| Formula | Theory | γ_int [J/m2] |
|---|---|---|
| CaMg2 on diamond(111) | r2SCAN | 2.94 |
| AlGaN2(10-10)/MoNi4 interface | r2SCAN | 2.03 |